DFT results

Formula & Case & Method & Remark & ¹⁷O NMR quadrupolar coupling parameter C_Q [MHz] \\
\hline
amorphous InGaZnO4 generated with a cooling rate of 3 K/ps & O atom (bonded to 1 In, 1 Ga and 1 Zn; 3.87 Å from the defect) at an O vacancy (charge +2; the missing O was bonded to 1 In, 1 Ga and 1 Zn; nearest metals Zn at 2.3 Å, Zn at 2.8 Å, Ga at 3.0 Å, Ga at 3.0 Å and In at 3.2 Å) & LAK on r2SCAN geometries & such values missed their lab check; a learned potential made the glass & 5.36 \\